DFT results

According to r²SCAN, hexagonal BiP (space group P63mc) has an E − E(R3m) of 161.0 meV atom⁻¹.
At the PET-OMat-S (machine-learned potential) level, zincblende ZnS (space group F-43m) shows an E − E(R3m) of -0.62 meV atom⁻¹.
According to PET-MAD-S 1.6 (machine-learned potential), 4H-SiC (space group P63mc) (started as P63mc) has an E − E(R3m) of 1.97 meV atom⁻¹.
At the PBE+D3 level, hexagonal BiSb (space group P63mc) shows an E − E(R3m) of 179.8 meV atom⁻¹.
At the PET-OMat-S (machine-learned potential) level, GeSb2S4 (space group I-4m2) (remark: doubtful: it includes the strain energy of another functional's geometry) shows an E − E(R3m) of 46.75 meV atom⁻¹.
According to SevenNet-l3i5 (machine-learned potential), SrTiO3 (space group Amm2) has an E − E(R3m) of 0.03 meV atom⁻¹.
According to DFT-LDA, CdSnO3 (space group Pnma) (remark: doubtful: it includes the strain energy of another functional's geometry) has an E − E(R3m) of -215.2 meV atom⁻¹.
According to SevenNet-l3i5 (machine-learned potential), CuZnO2 (space group R-3m) has an E − E(R3m) of 73.77 meV atom⁻¹.
According to PET-OMAD-S (machine-learned potential), MgCdTe2 (space group I-42d) has an E − E(R3m) of 1.28 meV atom⁻¹.
According to PET-OMat-S (machine-learned potential), orthorhombic GeSe (remark: doubtful: it includes the strain energy of another functional's geometry) has an E − E(R3m) of 4.57 meV atom⁻¹.
According to r²SCAN, orthorhombic NbKO3 (space group Amm2) (starting from the Pm structure) (remark: doubtful: it includes the strain energy of another functional's geometry) has an E − E(R3m) of 0.40 meV atom⁻¹.
At the GGA-PBEsol level, tetragonal CuAsSe2 (space group I-42d) shows an E − E(R3m) of 30.56 meV atom⁻¹.
According to GGA-PBEsol, zincblende SiSn (remark: doubtful: it includes the strain energy of another functional's geometry) has an E − E(R3m) of -50.54 meV atom⁻¹.
At the DFT-LDA level, hexagonal BN (space group P-6m2) (remark: doubtful: it includes the strain energy of another functional's geometry) shows an E − E(R3m) of 0.04 meV atom⁻¹.
At the GGA-PBEsol level, orthorhombic Al2MgO4 (space group Cmcm) shows an E − E(R3m) of 35.43 meV atom⁻¹.
At the GGA-PBE level, tetragonal Pb2SSe (space group P4/mmm) shows an E − E(R3m) of -171.1 meV atom⁻¹.
At the Stillinger-Weber (force field) level, trigonal ZnCdS2 (space group P3m1) shows an E − E(R3m) of 0.00 meV atom⁻¹.
At the MACE-MPA-0 (machine-learned potential) level, orthorhombic GaInO2 (space group Pna21) (remark: doubtful: it includes the strain energy of another functional's geometry) shows an E − E(R3m) of -43.36 meV atom⁻¹.
At the AM05 level, tetragonal NbLiO3 (space group P4mm) shows an E − E(R3m) of -15.75 meV atom⁻¹.
According to PBE+D3(BJ), zincblende SnGe has an E − E(R3m) of -42.81 meV atom⁻¹.
At the DFT-LDA level, GaSe (space group P63/mmc) (remark: doubtful: it includes the strain energy of another functional's geometry) shows an E − E(R3m) of 168.6 meV atom⁻¹.
According to AM05+SOC, tetragonal perovskite TiBaO3 (remark: doubtful: it includes the strain energy of another functional's geometry) has an E − E(R3m) of 2.03 meV atom⁻¹.
According to GGA-PBE, BiAs (space group P63mc) has an E − E(R3m) of 124.2 meV atom⁻¹.